Simulation summary

Task: estimate the LAK on r²SCAN geometries result for an O atom (neighbours Ga at 1.87 Å (which has 4 O), In at 2.13 Å (4 O), In at 2.15 Å (4 O); 3.08 Å from the defect) at an O vacancy (charge +1; the missing O was bonded to 1 In, 1 Ga and 1 Zn; nearest metals Zn at 1.9 Å, In at 2.1 Å, Ga at 2.1 Å, Ga at 3.1 Å and Zn at 3.7 Å) in low-density amorphous structure of InGaZnO$_{4}$ at 4.75 grams per cubic centimetre (remark: not checked against measurements; a learned potential made the glass; this form is never the stable one in HSE06).
Answer: isotropic ¹⁷O hyperfine coupling -106 MHz, principal ¹⁷O hyperfine value (smallest in size) -93.0 MHz, principal ¹⁷O hyperfine value (middle in size) -93.0 MHz and principal ¹⁷O hyperfine value (largest in size) -131 MHz

Q: What does HSE06 ΔSCF on r²SCAN+rVV10 geometries give for a C atom (in C12H31AlN3; bonded to 3 H and C; 1.8 Å above the adsorbate-free surface's top heavy atom; one of 3 alike) of reacted Al(NEt2)3 (turned into C12H31AlN3 (with H from the slab, on O)) on SiO$_{2}$(101) (α-cristobalite, single SiOH: 4.9 nm⁻²) (surface coverage 0.61 nm⁻²) (remark: not checked against measurements; other products may be lower)?
A: The core-level C 1s binding-energy shift (relative to C bonded to 3 H and C in gaseous Al(NEt2)3) is 0.49 eV.